Computed values

Calculations on Be on Ga's site next to a vacancy of Sb in zinc-blende GaSb in F-43m (charge 0, Cs symmetry, local vibrational mode: the 3rd highest of 3) with RPBE at r2SCAN's lattice yield a harmonic wavenumber (64-site cell, one k-point) of 248 cm-1.